Computed values

| Compound | Symmetry | System | Functional | Remark | Result |
|---|---|---|---|---|---|
| Y5RuIn4 | P4/mmm | neutral In vacancy (12-fold site), 40-atom cell, from the pure elements | PBEsol | - | E_f 1.9 eV |
| ε-TaN | P-62m, No. 189 | - | rVV10 | - | near-Fermi-level density of states (DOS, window half-width ≈ 0.4 eV) 0.101 states/eV per atom |
| (110)-oriented Fe5Si surface | P4/mmm, No. 123 | 7.9 Å thick film | HSE06 | - | theoretical energy band gap 0.0 eV |
| (100)-oriented NaAg2AsO4 surface | I-42m, No. 121 | 4.9 Å thick film | HSE06 | - | conduction band minimum below the vacuum level 3.3 eV |
| In4Ga2As3Sb3 | P1, No. 1 | neutral Ga_Sb center (next to 1 Ga and 3 In), calculated in a cell of 36 atoms | r2SCAN | - | theoretical energy gap between occupied and unoccupied states 0.000 eV |
| Cu3SbS4 | Pmn21, No. 31 | - | HISS | - | near-Fermi-level density of states (DOS, window half-width ≈ 0.4 eV) 0.000 states/eV per atom |
| Sr3Mg2Cu2As4 | P-3m1, No. 164 | - | HSE06 | - | theoretical largest energy gap near the Fermi level 1.094 eV; theoretical energy gap between occupied and unoccupied states 1.094 eV |
| YC | C2/m, No. 12 | - | HSE06 | - | near-Fermi-level density of states (DOS, window half-width ≈ 0.2 eV) 0.496 states/eV per atom |
| (10-10)-oriented MgHfSn2 surface | R-3m, No. 166 | 5.7 Å thick film | PBEsol | - | surface energy 1.0 J/m² |
| B4PAsSb2 | Pmm2 | S substituting for As, 1 in 8 | HSE06 | doubtful: it includes the strain energy of another functional's geometry | substitution energy 1.7 eV |
| Y2InAlN4 | Pm | neutral In vacancy, 32-atom cell, from the pure elements | vdW-DF | doubtful: it includes the strain energy of another functional's geometry | E_f 4.5 eV |
| Au6InBi5 | R32, No. 155 | - | r²SCAN+SOC | - | cell volume per atom 25 Å³/atom |